formula & symmetry & system & measured & method & theoretical band gap [eV] \\
\hline
FeCo & Pm$\bar{3}$m & on the lattice of TiCo & unstrained FeCo (phase not stated): band gap 0 eV (metallic, no gap) & r²SCAN & 0.00 \\
YScSi$_{2}$O$_{7}$ & C2 & +1.6% biaxial strain in the (100) plane & - & GW (G₀W₀@PBE) & 7.61 \\
silver(I) nitrite (AgNO$_{2}$) & Imm2 & -1.2% uniaxial strain along [100] & - & GW (G₀W₀@PBE) & 2.97 \\
GaAlPSb & Pmm2 & - & - & PBEsol & 0.22 \\